DFT results

| Compound | Functional | Remark | Result |
|---|---|---|---|
| B1 sodium hydride (100)/cubic indium phosphide (110) heterojunction | r2SCAN+rVV10 with HSE06 band edges | - | valence offset (film less substrate) -1.35 eV; conduction offset (film less substrate) 2.16 eV |
| 3C-Ag(111)/trigonal CaCd₂P₂(0001) junction | r2SCAN+rVV10 | this method failed a lab check: work of separation | work of separation 1.20 J/m² |